First-principles data

Task: estimate the rev-vdW-DF2//r²SCAN+rVV10 result for a neutral C atom on Si's site in clean Si(001)-2×1 terminated by a monolayer of Sb (lateral cell area of 2.36 nm²) (remark: r2SCAN+rVV10 missed its lab check; includes a rearrangement of the surface).
Answer: segregation energy from the ninth atomic layer to the second atomic layer (negative if favourable) -0.01 eV

Task: estimate the rev-vdW-DF2//r²SCAN+rVV10 result for a neutral C atom on Si's site in clean Si(001)-2×1 terminated by a monolayer of As (lateral cell area of 2.36 nm²) (remark: r2SCAN+rVV10 missed its lab check).
Answer: segregation energy from the ninth atomic layer to the second atomic layer (negative if favourable) 0.57 eV, segregation energy from the ninth atomic layer to the third atomic layer (between the dimer rows) (negative if favourable) 0.54 eV, segregation energy from the ninth atomic layer to the third atomic layer (under a dimer row) (negative if favourable) -0.82 eV, segregation energy from the ninth atomic layer to the fourth atomic layer (between the dimer rows) (negative if favourable) 0.33 eV, segregation energy from the ninth atomic layer to the fourth atomic layer (under a dimer row) (negative if favourable) -0.50 eV and segregation energy from the ninth atomic layer to the sixth atomic layer (negative if favourable) -0.03 eV

Task: estimate the HSE06-D3(BJ)//r²SCAN+rVV10 result for a neutral In atom on Si's site in clean Si(001)-2×1, with its top layer of Ge (2.36 nm² cell) (remark: r2SCAN+rVV10 missed its lab check; may include the trapping of the dopant's carrier).
Answer: segregation energy from the ninth atomic layer to the second atomic layer (negative if favourable) -0.91 eV and segregation energy from the ninth atomic layer to the third atomic layer (under a dimer row) (negative if favourable) -0.79 eV

Task: estimate the rev-vdW-DF2//r²SCAN+rVV10 result for a neutral In atom on Si's site in clean Si(001)-2×1 terminated by a monolayer of Sb (lateral cell area of 2.36 nm²) (remark: r2SCAN+rVV10 missed its lab check).
Answer: segregation energy from the ninth atomic layer to the second atomic layer (negative if favourable) -0.78 eV, segregation energy from the ninth atomic layer to the third atomic layer (between the dimer rows) (negative if favourable) -0.50 eV, segregation energy from the ninth atomic layer to the fourth atomic layer (between the dimer rows) (negative if favourable) -0.33 eV, segregation energy from the ninth atomic layer to the fourth atomic layer (under a dimer row) (negative if favourable) 0.14 eV and segregation energy from the ninth atomic layer to the sixth atomic layer (negative if favourable) -0.04 eV

Q: What does RPBE//r²SCAN+rVV10 give for a neutral Ge atom on Si's site in clean Si(001)-2×1 terminated by a monolayer of Ge (lateral cell area of 2.36 nm²) (remark: r2SCAN+rVV10 missed its lab check)?
A: The segregation energy from the ninth atomic layer to the second atomic layer (negative if favourable) is -0.09 eV, the segregation energy from the ninth atomic layer to the third atomic layer (between the dimer rows) (negative if favourable) is -0.04 eV, the segregation energy from the ninth atomic layer to the third atomic layer (under a dimer row) (negative if favourable) is 0.01 eV, the segregation energy from the ninth atomic layer to the fourth atomic layer (between the dimer rows) (negative if favourable) is -0.04 eV, the segregation energy from the ninth atomic layer to the fourth atomic layer (under a dimer row) (negative if favourable) is 0.02 eV and the segregation energy from the ninth atomic layer to the sixth atomic layer (negative if favourable) is 0.00 eV.

Q: What does r²SCAN+rVV10 give for a neutral Ga atom on Si's site in clean Si(001)-2×1 terminated by a monolayer of Ge (lateral cell area of 2.36 nm²) (remark: this method missed its lab check; may include the trapping of the dopant's carrier)?
A: The segregation energy from the ninth atomic layer to the second atomic layer (negative if favourable) is -0.45 eV, the segregation energy from the ninth atomic layer to the third atomic layer (between the dimer rows) (negative if favourable) is -0.20 eV, the segregation energy from the ninth atomic layer to the third atomic layer (under a dimer row) (negative if favourable) is -0.46 eV, the segregation energy from the ninth atomic layer to the fourth atomic layer (between the dimer rows) (negative if favourable) is -0.15 eV, the segregation energy from the ninth atomic layer to the fourth atomic layer (under a dimer row) (negative if favourable) is -0.15 eV and the segregation energy from the ninth atomic layer to the sixth atomic layer (negative if favourable) is -0.04 eV.

Task: estimate the HSE06-D3(BJ)//r²SCAN+rVV10 result for a neutral As atom on Si's site in clean Si(001)-2×1, with its top layer of P (2.36 nm² cell) (remark: r2SCAN+rVV10 missed its lab check; its electronic state is in doubt).
Answer: segregation energy from the ninth atomic layer to the second atomic layer (negative if favourable) 0.00 eV, segregation energy from the ninth atomic layer to the third atomic layer (between the dimer rows) (negative if favourable) 0.04 eV, segregation energy from the ninth atomic layer to the third atomic layer (under a dimer row) (negative if favourable) -0.31 eV, segregation energy from the ninth atomic layer to the fourth atomic layer (between the dimer rows) (negative if favourable) 0.03 eV, segregation energy from the ninth atomic layer to the fourth atomic layer (under a dimer row) (negative if favourable) -0.20 eV and segregation energy from the ninth atomic layer to the sixth atomic layer (negative if favourable) -0.06 eV

Task: estimate the r²SCAN+rVV10 result for a neutral Sn atom on Si's site in clean Si(001)-2×1 terminated by a monolayer of Sb (lateral cell area of 2.36 nm²) (remark: this method missed its lab check).
Answer: segregation energy from the ninth atomic layer to the second atomic layer (negative if favourable) -0.35 eV, segregation energy from the ninth atomic layer to the third atomic layer (between the dimer rows) (negative if favourable) -0.30 eV, segregation energy from the ninth atomic layer to the fourth atomic layer (between the dimer rows) (negative if favourable) -0.21 eV, segregation energy from the ninth atomic layer to the fourth atomic layer (under a dimer row) (negative if favourable) 0.13 eV and segregation energy from the ninth atomic layer to the sixth atomic layer (negative if favourable) -0.01 eV

Q: What does HSE06-D3(BJ)//r²SCAN+rVV10 give for a neutral Te atom on Si's site in (2×1) phase of Cl-covered Si(001) (lateral cell area of 2.36 nm²) (remark: r2SCAN+rVV10 missed its lab check; its electronic state is in doubt)?
A: The segregation energy from the ninth atomic layer to the second atomic layer (negative if favourable) is -0.45 eV, the segregation energy from the ninth atomic layer to the third atomic layer (between the dimer rows) (negative if favourable) is 0.00 eV, the segregation energy from the ninth atomic layer to the fourth atomic layer (between the dimer rows) (negative if favourable) is -0.10 eV, the segregation energy from the ninth atomic layer to the fourth atomic layer (under a dimer row) (negative if favourable) is -0.01 eV, the segregation energy from the ninth atomic layer to the sixth atomic layer (negative if favourable) is 0.01 eV and the segregation energy from the ninth atomic layer to the top atomic layer, with that site's Cl gone to the gas as ½ Cl2 (negative if favourable) is 0.00 eV.

Task: estimate the r²SCAN+rVV10 result for a neutral Ge atom on Si's site in clean Si(001)-2×1 terminated by a monolayer of As (lateral cell area of 2.36 nm²) (remark: this method missed its lab check).
Answer: segregation energy from the ninth atomic layer to the second atomic layer (negative if favourable) -0.01 eV, segregation energy from the ninth atomic layer to the third atomic layer (between the dimer rows) (negative if favourable) -0.05 eV, segregation energy from the ninth atomic layer to the third atomic layer (under a dimer row) (negative if favourable) 0.06 eV, segregation energy from the ninth atomic layer to the fourth atomic layer (between the dimer rows) (negative if favourable) -0.05 eV, segregation energy from the ninth atomic layer to the fourth atomic layer (under a dimer row) (negative if favourable) 0.04 eV and segregation energy from the ninth atomic layer to the sixth atomic layer (negative if favourable) 0.00 eV

Task: estimate the HSE06-D3(BJ)//r²SCAN+rVV10 result for a neutral Sb atom on Si's site in clean Si(001)-2×1 terminated by a monolayer of Ge (lateral cell area of 2.36 nm²) (remark: r2SCAN+rVV10 missed its lab check; its electronic state is in doubt; may include the trapping of the dopant's carrier).
Answer: segregation energy from the ninth atomic layer to the second atomic layer (negative if favourable) -0.63 eV, segregation energy from the ninth atomic layer to the third atomic layer (between the dimer rows) (negative if favourable) -0.33 eV, segregation energy from the ninth atomic layer to the third atomic layer (under a dimer row) (negative if favourable) -0.13 eV, segregation energy from the ninth atomic layer to the fourth atomic layer (between the dimer rows) (negative if favourable) -0.32 eV, segregation energy from the ninth atomic layer to the fourth atomic layer (under a dimer row) (negative if favourable) -0.21 eV and segregation energy from the ninth atomic layer to the sixth atomic layer (negative if favourable) -0.14 eV

Q: What does rev-vdW-DF2//r²SCAN+rVV10 give for a neutral B atom on Ge's site in clean Ge(001)-2×1 (1.28 nm² cell) (remark: r2SCAN+rVV10 missed its lab check; includes a rearrangement of the surface)?
A: The segregation energy from the ninth atomic layer to the second atomic layer (negative if favourable) is 0.27 eV.

Task: estimate the rev-vdW-DF2//r²SCAN+rVV10 result for a neutral Sb atom on Ge's site in Cl-covered Ge(001)-2×1 (1.28 nm² cell) (remark: r2SCAN+rVV10 missed its lab check).
Answer: segregation energy from the ninth atomic layer to the second atomic layer (negative if favourable) -0.20 eV, segregation energy from the ninth atomic layer to the third atomic layer (between the dimer rows) (negative if favourable) -0.05 eV, segregation energy from the ninth atomic layer to the third atomic layer (under a dimer row) (negative if favourable) -0.20 eV, segregation energy from the ninth atomic layer to the fourth atomic layer (between the dimer rows) (negative if favourable) -0.12 eV, segregation energy from the ninth atomic layer to the fourth atomic layer (under a dimer row) (negative if favourable) -0.09 eV and segregation energy from the ninth atomic layer to the sixth atomic layer (negative if favourable) -0.09 eV

Q: What does HSE06-D3(BJ)//r²SCAN+rVV10 give for a neutral Bi atom on Si's site in Si(001)-2×1 with H termination (lateral cell size 2.36 nm²) (remark: r2SCAN+rVV10 missed its lab check; its electronic state is in doubt)?
A: The segregation energy from the ninth atomic layer to the second atomic layer (negative if favourable) is -0.18 eV, the segregation energy from the ninth atomic layer to the third atomic layer (between the dimer rows) (negative if favourable) is -0.14 eV, the segregation energy from the ninth atomic layer to the third atomic layer (under a dimer row) (negative if favourable) is 0.16 eV, the segregation energy from the ninth atomic layer to the fourth atomic layer (between the dimer rows) (negative if favourable) is -0.14 eV, the segregation energy from the ninth atomic layer to the fourth atomic layer (under a dimer row) (negative if favourable) is 0.25 eV and the segregation energy from the ninth atomic layer to the sixth atomic layer (negative if favourable) is 0.00 eV.

Q: What does rev-vdW-DF2//r²SCAN+rVV10 give for a neutral C atom on Si's site in clean Si(001)-2×1, with its top layer of P (2.36 nm² cell) (remark: r2SCAN+rVV10 missed its lab check)?
A: The segregation energy from the ninth atomic layer to the second atomic layer (negative if favourable) is 0.85 eV, the segregation energy from the ninth atomic layer to the third atomic layer (between the dimer rows) (negative if favourable) is 0.79 eV, the segregation energy from the ninth atomic layer to the third atomic layer (under a dimer row) (negative if favourable) is -1 eV, the segregation energy from the ninth atomic layer to the fourth atomic layer (between the dimer rows) (negative if favourable) is 0.44 eV, the segregation energy from the ninth atomic layer to the fourth atomic layer (under a dimer row) (negative if favourable) is -0.58 eV and the segregation energy from the ninth atomic layer to the sixth atomic layer (negative if favourable) is -0.03 eV.